Simulation summary

Task: estimate the r2SCAN+rVV10 result for initially bare Mo(110), after adsorbing 21.5 H per nm² (0.84 nm² cell) (remark: from a provisional projection).
Answer: H-Mo ICOHP (avg.), added H attached to 2 Mo -2.02 eV and mean ICOBI per H–Mo bond, added H with 2 Mo neighbours 0.33